{"formula": "S diffusion along the coincidence interface of Cu(111) with C-terminated 3C-SiC(-1-1-1)", "case": "domain-matched at 13:9 surface unit cells, 13.9° twist, SiC carrying strains of -1.4% and -1.4%", "xc": "DFT-PBEsol", "remark": "the same calculation in r2SCAN missed its lab check; an idealized interface", "relative energy of substitutional S, referenced to the most stable S state there [eV]": 0.00, "ΔE(S_Cu–V_Cu) vs. the lowest-energy S configuration there [eV]": 0.60}
{"formula": "S diffusion along the Σ5 (310)[001] symmetric tilt grain boundary in fcc Au", "xc": "DFT-r2SCAN", "remark": "this method missed its lab check", "relative energy of substitutional S, referenced to the most stable S state there [eV]": 0.00, "ΔE(S_Au–V_Au) vs. the lowest-energy S configuration there [eV]": 0.08, "energy penalty for S as an interstitial or interstitialcy relative to its most stable state there [eV]": 0.45}
{"formula": "S diffusion along the (10-11)[1-210] symmetric tilt grain boundary in hcp Ru", "xc": "DFT-PBEsol", "remark": "the same calculation in r2SCAN missed its lab check", "relative energy of substitutional S, referenced to the most stable S state there [eV]": 0.00, "ΔE(S_Ru–V_Ru) vs. the lowest-energy S configuration there [eV]": 1.38, "energy penalty for S as an interstitial or interstitialcy relative to its most stable state there [eV]": 1.23}